## LiHg2BSe4 (I-4, #82), ε_biax = -1.5% in the (001) plane
r2SCAN meta-GGA results
lowest zone-centre optic mode frequency (negative when imaginary): 27.69 cm^-1